First-principles data

1. zinc-blende ZnSe [F-43m], Li on Zn's site next to interstitial H, charge 0, atom: Se with 1 H at 1.47 Å and 3 Zn at 2.52 Å, 1.5 Å from the defect: PBEsol ΔSCF on r2SCAN geometries (remark: such values missed their lab check, which had only other elements) core-level Se 3d binding-energy shift (relative to the perfect crystal) 0.95 eV